Calculated properties

[r2SCAN meta-GGA] orthorhombic Ag2InF5 (#62): EFG Vzz (Ag) = -3.28 ×10²¹ V/m², η of the EFG at Ag = 0.76, EFG Vzz (In) = -5.36 ×10²¹ V/m², η of the EFG at In = 0.11, absolute value of eQV_zz/h at the indium nucleus = 100 MHz, highest In NQR frequency = 16.7 MHz